compound & space group & case & method & mean nearest-neighbor separation [Å] & slab thickness between the outermost nuclei [Å] & min. internuclear distance [Å] \\
\hline
FeSi-type RuSi & P213 & (001) surface, 4.7 Å film & GGA-PBEsol & 2.381 & 3.010 & 2.377 \\